DFT results

N in place of O at the 180° domain wall on (21-30) in wurtzite ZnO, an IDB* with a kink every 2½ cells, whose step moves those kinks, charge -1, one defect per 89 Å² of wall | HSE06 on r²SCAN+rVV10 geometries (remark: not checked against measurements; uncorrected for its images' field, which can attract the wall) | domain-wall step barrier through the defect, easier direction 0.409 eV | barrier to the wall stepping through the defect in the less favorable direction 0.410 eV | Ea for domain-wall motion past the defect (overall, easy direction) 0.621 eV | Ea for domain-wall motion past the defect (overall, hard direction) 0.643 eV
bixbyite In2O3, In-site Os, In site in a shell of 6 O, mean radius 2.18 Å, charge states +2 and +1 with net moments of 3 μB and 2 μB respectively | HISS (remark: such barriers missed their lab check, and real ones can be far lower) | classical e⁻ capture barrier (CCD curve crossing, q_initial = +2) 0.01 eV | Marcus barrier for electron capture in charge state +2 0.01 eV
fluorite CaF2, vacancy on the F sublattice adjacent to F-site O, global-minimum configuration found for each charge state | HSE (remark: not checked against measurements) | ΔE^f (q = 0, hydrostatic, ΔV/V0 = -1.5%) 8 meV | ΔE^f (q = 0, hydrostatic, ΔV/V0 = +1.5%) -11 meV | formation energy shift for q = 0 under -2% in-plane biaxial strain on (001), energetically preferred orientation -15 meV | formation energy shift for q = 0 under +2% in-plane biaxial strain on (001), energetically preferred orientation -60 meV | formation energy at -1% strain under [110] uniaxial stress relative to the unstrained crystal, charge state 0, energetically most favourable orientation 0 meV | formation energy at +1% strain under [110] uniaxial stress relative to the unstrained crystal, charge state 0, energetically most favourable orientation -7 meV
diamond-cubic Ge in Fd-3m, interstitial Mn, at the measured lattice, charge +1, spin 2, about C3v symmetry, nucleus: Ge with 4 Ge at 2.45 to 2.51 Å and 1 Mn at 2.86 Å, 2.86 Å from the atom with the most spin, mean of 3 alike | HSE | Voronoi spin population of the atom 0.013 electrons | net s-electron spin within the atom's projector augmented-wave sphere 0.003 electrons | net p-electron spin within the atom's projector augmented-wave sphere 0.007 electrons
monoclinic ZrO2 in P21/c, interstitial C, net spin 1 μB at charge -3 and 0 μB at charge -4, in a metastable form at charge -4 | r²SCAN (remark: one charge is never the lowest (negative U); the same atoms are lower as another defect; this method missed its lab check) | ε(-3/-4) − Ev 3.53 eV | Ec − ε(-3/-4) 0.62 eV
SiOCN (amorphous, 11 at% H, model formula Si40O40N18C10H14), reaction Si-N + H2S → Si-SH + H-N of one molecule with one Si-N bond, one typical site, r(Si–N) = 1.81 Å, CN of attacked Si = 2 O + 2 N, CN of leaving N = 3 Si, θ(Si–N–Si) = 106°, 127° from the reacting bond | PBE0-D3(BJ) on r²SCAN+rVV10 geometries (remark: the glass is a bond-switching model) | calculated zone-center band gap of the bare supercell before adding the molecule 6.67 eV | calculated Eg (supercell, Γ, pre-reaction complex) 6.41 eV | calculated zone-center band gap of the transition-state supercell 5.37 eV | calculated Γ-point band gap of the product supercell 6.44 eV
amorphous ternary oxide containing indium and gallium in a mole ratio of 2 to 1, Ga atom (bonded to 4 O at 1.81 to 1.95 Å), pristine, quenched model 7 | LAK on r²SCAN geometries (remark: such values missed their lab check; a learned potential made the glass; the sign means little, as η is near 1) | C_Q(⁷¹Ga) 22.2 MHz
the reaction Ir(EtCp)(cod)* → Ir(EtCp)* + cod* on Ir(111) precovered with 1.2 (EtCp) per nm², 1.61 nm² cell, cod: 1,5-cyclooctadiene | optB88-vdW//rev-vdW-DF2 (remark: the same calculation in rev-vdW-DF2 missed its lab check on clean surfaces' barriers; a lower path, on which other bonds change too, may exist; DFT didn't follow the whole path; it binds differently on the clean surface; the clean surface's value is doubtful) | change in apparent activation energy relative to the clean surface, both measured from the gas phase 0.31 eV
amorphous indium gallium zinc oxide with an atomic ratio of In:Ga:Zn = 2:3:1, O atom (neighbours Ga at 1.86 Å (which has 4 O), In at 2.08 Å (5 O), In at 2.09 Å (6 O)), pristine, quenched model 5 | LAK ΔSCF on r²SCAN geometries (remark: not checked against measurements; a learned potential made the glass) | O 1s core-level binding energy shift relative to the O average in the defect-free film -0.20 eV
cubic RuSi in Pm-3m, interstitial I diffusion, lowest-energy state has I occupying a Si site with that Si displaced, I2 partial pressure 1 bar, assuming dilute solution and no compound | r²SCAN+rVV10 + harmonic transition-state theory on rescaled r²SCAN geometries and vibrations (remark: not checked against measurements; the small cell strains the interstitial, raising its energy; the small cell strains the saddle, raising its energy; one saddle of the network is mostly a move of host atoms, with an assumed prefactor) | common logarithm of the permeability coefficient in atoms per metre per second at 100 °C -175.2 | common logarithm of the permeability coefficient in atoms per metre per second at 400 °C -89.4 | common logarithm of the permeability coefficient in atoms per metre per second at 800 °C -49.6
Pca2_1 HfO2 (101) slab in vacuum (8 cation layers), polarization along c, +P face with 1 extra O²⁻ and −P face short of 1 O²⁻, per 36 Å² surface cell | r²SCAN on r²SCAN+rVV10 geometries (remark: not checked against measurements; includes the effect of the field from its faces' net charge; the bare film is only metastable) | reaction energy per pair of charges placed on the surfaces, relative to the clean slab (negative if favourable) -0.508 eV
Ru(acac)2(CO)2* → Ru(acac)(CO)2* + acac* on Ru(10-15) with 5.9 Al nm⁻² preadsorbed, 1.69 nm² cell, acac: acetylacetonate | RPBE//rev-vdW-DF2 (remark: the barrier may be too high, as the path starts above the reactants' lowest state; an earlier saddle may be higher) | activation energy from the adsorbed reactant 0.58 eV | transition-state energy referenced to the vapour-phase reactant -0.84 eV
Si, Li interstitial adjacent to a Zn substitutional, charge 0, spin 1/2, about C1 symmetry, nucleus: Si with 4 Si at 2.36 to 2.37 Å, 5.91 Å from the atom with the most spin | HSE (remark: probably depends on the cell's size; the isotropic part lacks core polarization) | ²⁹Si A-tensor principal component of least magnitude -1.45 MHz | intermediate-magnitude principal value of the ²⁹Si hyperfine tensor -2.21 MHz | ²⁹Si principal hyperfine coupling constant of largest magnitude -16.5 MHz
hexagonal AlTi2N in P63/mmc, Bi diffusing by the vacancy mechanism, substitutional on the Al site, paired with V_Al | r²SCAN (remark: not checked against measurements) | vacancy–solute binding energy, positive for attraction 0.51 eV
AlN(10-10), with one NH2 on each top Al and one H on each top N, band of the Al-N stretch of NH2 bonded to Al (2 modes per cell) at the reacting site after the step N-H* + Hf(NMe2)4 → N-Hf(NMe2)3* + HNMe2, 0.9 nm² cell | r²SCAN+rVV10 (remark: noisy force constants; the product may have lower forms) | longitudinal Cartesian force constant between the bonded atoms 15.6 eV/Å²
monolayer SnSiSSe adopting the SnS structure, with Si and Se located above Sn and S, relaxed from a polar start | r²SCAN+rVV10 (remark: not checked against measurements; another form is lower than the polar one) | VBM relative to the vacuum level above, at 0.82 of the Γ–X line measured from Γ -5.378 eV | conduction band minimum relative to the vacuum above (at 0.12 of the way from Y to S) -4.275 eV
amorphous InGaZnO4 with 6.9 OH per nm², band of the antisymmetric deformation of CH3 bonded to Al (4 modes per cell) at the reacting site after the step O-H* + AlMe3 → O-AlMe2* + CH4, 1.2 nm² cell | r²SCAN+rVV10 (remark: such values missed their lab check in r2SCAN+rVV10; one small patch, and a learned potential made the glass; the product may have lower forms) | intensity-weighted mean harmonic frequency 1454 cm⁻¹ | harmonic freq. (deuterated, H → D) 1050 cm⁻¹
cubic Al2Au in Fm-3m, Ni diffusing by the vacancy mechanism, substitutional on the Al site, paired with V_Al | r²SCAN | Bader atomic charge of nickel in the transition-state configuration -0.44 e | local magnetic moment on Ni in the transition state 0 μB | defect relaxation volume in the saddle-point configuration -6.6 Å³ | minimum Ni-Al distance at the transition state 2.58 Å | minimum Ni-Au distance at the transition state 2.86 Å
rutile (TiO2), Ti-site Au, net moment 1 μB in the 0 state and 0 μB in the -1 state, metastable atomic configuration in the 0 and -1 states | HSE (remark: one charge is never the lowest (negative U); depends on the cell's size; a lower state was found; such barriers missed their lab check, and real ones can be far lower) | Marcus barrier for electron capture in charge state 0 0.19 eV
reaction Al(CH3)2Cl* → Al(CH3)Cl* + CH3* on Al/Ni-terminated NiAl(110) precovered with 2.4 dmap per nm², 1.64 nm² cell, dmap: 1-dimethylamino-2-propoxide | RPBE//rev-vdW-DF2 (remark: the layer has a lower arrangement that the search missed; the barrier may be too high, as the path starts above the reactants' lowest state; the layer rearranges into a higher form than its reference, and a lower one may exist) | activation energy from the adsorbed reactant 0.62 eV
trigonal W2C in P-31m, interstitial F diffusion, F adjacent to 6 W and 3 C at the highest saddle for diffusion parallel to the (001) plane | r²SCAN (remark: rough, from a coarse k-mesh) | Ω_rel 9.3 Å³
AlHCl2* dissociation to AlCl2* + H* on the RuAl(110) surface exposing both Al and Ru | harmonic transition-state theory on optB88-vdW//rev-vdW-DF2 (remark: the same calculation in rev-vdW-DF2 missed its lab check on barriers) | log10 of the forward rate constant in s⁻¹ at 200 °C 12.3 | log10 of the forward rate constant in s⁻¹ at 300 °C 12.5 | log10 of the forward rate constant in s⁻¹ at 400 °C 12.7 | log10 of the reactive sticking coefficient at 300 °C 0.0
cubic Zn3MgSe4 in P-43m, Zn-site Ag, ordered phase of the alloy | HSE | r_min(Ag–Se), charge state q = +1 2.55 Å | Ag off-site displacement, q = +1 0.06 Å | r_min(Ag–Se), charge state q = 0 2.58 Å | Ag off-site displacement, q = 0 0.01 Å | r_min(Ag–Se), charge state q = -1 2.60 Å | Ag off-site displacement, q = -1 0.00 Å
Al grain-boundary diffusion in fcc Rh along the Σ5 (310)[001] symmetric tilt boundary | RPBE (remark: the same calculation in r2SCAN missed its lab check) | Ea along [1-30], with any defect formation energy included 2.03 eV
structurally distorted (100)-oriented cubic TaN with a bare surface, N atom (bonded to 2 C and Sn; N-C 1.43 to 1.44 Å, N-Sn 2.13 Å) of intact adsorbed Sn(NMe2)4, at a coverage of 0.65/nm² | r²SCAN ΔSCF on r²SCAN+rVV10 geometries (remark: its lab check passed, but had no case like this; the thin slab distorts; the surface is metastable, as it has a lower form; the slab is probably too thin, so it may be 0.4 eV off; at best metastable, as a reacted form is lower) | EB(N 1s) (EF = 0, calibrated to one experimental line) 398.80 eV | EB(N 1s) − EB(substrate N 1s) 0.38 eV | N 1s core-level shift excluding final-state screening, relative to the same line of the substrate -0.66 eV | screening component of the substrate-referenced nitrogen 1s binding-energy shift 1.04 eV
Si-H bond of Si(SiH3)2(OH)-H, a model cluster for silicon, oxidized by aqueous peroxyacetic acid in the presence of HF, 3 additional explicit water molecules, 1 M preassociated etchant, stepwise oxidation | ωB97M-V/SMD//B3LYP-D4 (remark: this method missed its lab check; the change with temperature is unreliable) | activation free energy at 80 °C (largest rise from the reactants or any earlier minimum) 118.7 kJ mol⁻¹ | per-bond log10 TST rate (rate in s⁻¹) for 1 M preassociated etchant at T = 80 °C -4.7
clean C54-TiSi2(001), C atom (in CH3AlCl2; bonded to 3 H and Al, and to Ti of the surface) of reacted AlMeCl2 (inserted into a surface bond), at a coverage of 0.64/nm² | PBEsol ΔSCF on r²SCAN+rVV10 geometries (remark: its lab check passed, but had no case like this; the thin slab distorts; the surface is metastable, as it has a lower form; other products may be lower) | EB(C 1s) (EF = 0, calibrated to one experimental line) 284.10 eV
bare amorphous Al2O3, C atom (bonded to 3 H and C; one of 2 alike) of intact adsorbed ZnEt2, coverage 0.90 per nm² | r²SCAN ΔSCF on r²SCAN+rVV10 geometries (remark: its lab check passed, but had no case like this; one small patch, and a learned potential made the glass; at best metastable, as a reacted form is lower; a bond of the surface opens) | C 1s BE (vs. E_vac of the adsorbate-free surface, one-point calibration to experiment) 289.71 eV
Si–H bond-breaking reaction of SiH(SiH3)2–H, a cluster model for Si, with F⁻(aq), no extra explicit waters, [etchant] = 1 mol/L, by an associative mechanism | LC-ωPBE-D3(BJ)/SMD//B3LYP-D4 (remark: this method missed its lab check; with so few waters the separated reactants lie too high, so the etchant seems too reactive) | G(adduct intermediate) − G(separated reactants) at 25 °C -11.9 kJ mol⁻¹ | G(product complex) − G(separated reactants) at 25 °C 75.8 kJ mol⁻¹
PF3-precovered (3.7 nm⁻²), Si-terminated Mo3Si(110) with adsorbed Si3H8, supercell area of 1.35 nm² | optB88-vdW//rev-vdW-DF2 (remark: the same calculation in rev-vdW-DF2 missed its lab check on clean surfaces; the layer rearranges into a higher form than its reference, and a lower one may exist; it may split as it lands) | ΔΔE_ads vs. clean surface (positive = weaker binding) 0.64 eV
amorphous indium gallium zinc oxide with an atomic ratio of In:Ga:Zn = 1:1:4, In atom (bonded to 5 O; 3.97 Å from the defect) at an O vacancy (charge 0; the missing O was bonded to 1 In, 1 Ga and 2 Zn; nearest metals Ga at 1.6 Å, Zn at 1.7 Å, In at 2.1 Å, Zn at 2.6 Å and Ga at 3.3 Å) | HSE06 on r²SCAN geometries (remark: such values missed their lab check, which had only other elements; a learned potential made the glass) | ¹¹⁵In quadrupolar coupling constant C_Q 67 MHz
C in Fd-3m, S on C's site, charge -1, spin 1/2, about C2v symmetry, nucleus: C with 4 C at 1.52 to 1.55 Å, 2.54 Å from the atom with the most spin, mean of 2 alike | HSE (remark: probably depends on the cell's size) | A(¹³C) principal value (smallest in magnitude) 24.4 MHz | ¹³C hyperfine tensor eigenvalue with the second-largest absolute value 24.9 MHz | largest-magnitude principal value of the ¹³C hyperfine tensor 26.6 MHz | part of the ¹³C hyperfine constant a_iso due to core-electron spin polarization 1.22 MHz